Calculated properties

Calculations on PdCo₄Sc₅ (No. 123) with vdW-DF2 (remark: doubtful: it includes the strain energy of another functional's geometry) yield a ΔE_f of -0.51 eV per atom.
With TM, we obtain for TiAl3Co2Cu4 (Amm2) (remark: doubtful: it includes the strain energy of another functional's geometry) a ΔE_f of -0.36 eV per atom.